{"formula": "Be2GeP4Sn", "sg": "I-4", "case": "conduction-band electrons", "xc": "HSE06+SOC", "thermopower at 300 K for a doping level of 1e+18 cm⁻³ [uV/K]": -451, "thermopower at 300 K for a doping level of 1e+19 cm⁻³ [uV/K]": -260, "thermopower at 300 K for a doping level of 1e+20 cm⁻³ [uV/K]": -112, "thermopower at 300 K for a doping level of 1e+21 cm⁻³ [uV/K]": -46}
{"formula": "Ba3CoO9Ru2", "sg": "Cmcm", "xc": "r²SCAN+U", "NN Ru–O separation [Å]": 1.90, "NN Co–O separation [Å]": 2.06, "NN Ba–O separation [Å]": 2.88}